SrTi2Ir2 [I4/mmm] by r2SCAN => absorption of a small sphere in water (400 to 700 nm) 13 μm²/μm³, absorption of a small sphere in water (700 to 1350 nm) 6.4 μm²/μm³
NiAlAs [F-43m, No. 216] by r2SCAN => permittivity at 633 nm (ε1) 13, permittivity at 633 nm (ε2) 15
Sc3BC3 [Cmcm] by r2SCAN => interband ε2 (3 eV) 7.7, interband ε2 (5 eV) 8.5
Ag6SnTe4 [Fmm2] by r2SCAN+rVV10 => absorption of a small sphere in water (400 to 700 nm) 9.5 μm²/μm³, absorption of a small sphere in water (700 to 1350 nm) 1.9 μm²/μm³
K2LiCaBr5 [Cmc21] by r2SCAN+rVV10 => distance to the next valence band 0.00 eV
RbTiCl$_{4}$ [C2/c, No. 15] by r2SCAN+U+rVV10 => volume 29.7 Å³/atom
Eu4OI6 [P63mc] by r2SCAN+rVV10 => electron density of states mass 2.4 m_e, effective density of conduction states at 300 K 9.6e+19 per cm³, distance to the next conduction band of its spin 0.00 eV, distance to the conduction bottom of the other spin 0.56 eV, hole density of states mass 18 m_e, effective density of valence states at 300 K 1.9e+21 per cm³
PbCm2Si2S8 [Cc] by r2SCAN => volume 23.7 Å³/atom
Nb4Ni2C [Fd-3m] by r2SCAN => interband ε2 (3 eV) 20, interband ε2 (5 eV) 11
Ca$_{2}$Fe$_{3}$O$_{8}$ [P-1, No. 2] by r2SCAN+U => field gradient Vzz (Ca) -2.53 ×10²¹ V/m², field gradient's asymmetry (Ca) 0.12, quadrupole coupling size (Ca) 2.50 MHz, highest NQR line (Ca) 0.535 MHz
Ba$_{2}$SrAg$_{6}$ [P6/mmm, No. 191] by r2SCAN => mean Bader basin volume (Ba) 28.4 Å³, mean Bader basin volume (Sr) 21.9 Å³, mean Bader basin volume (Ag) 30.1 Å³
KSr$_{2}$SbCl$_{8}$ [P2/m, No. 10] by r2SCAN+rVV10 => mean Bader basin volume (K) 20.8 Å³, mean Bader basin volume (Sr) 19.3 Å³, mean Bader basin volume (Sb) 18.6 Å³, mean Bader basin volume (Cl) 35.7 Å³
Y$_{2}$Pt$_{4}$In$_{3}$Sn [P-4m2, No. 115] by r2SCAN => plasma frequency 4.02 eV, rms Fermi velocity 6.36 ×10⁵ m/s, resistivity times mean free path 19.9 ×10⁻¹⁶ Ω m², lowest plasma frequency 2.57 eV, highest plasma frequency 4.57 eV, resistivity times mean free path along best axis 15.2 ×10⁻¹⁶ Ω m²
RbPbLaBr$_{6}$ [P-31c, No. 163] by r2SCAN+rVV10 => hole mass (in the ab plane) 12 m_e, hole mass (along c) 10 m_e
C$_{2}$H$_{14}$CuF$_{8}$N$_{2}$O$_{4}$V$_{2}$ [P-1, No. 2] by r2SCAN+U+rVV10 => mean Bader charge (F) -0.75 e
Y6TeO12 [R-3] by r2SCAN => distance to the next valence band 0.00 eV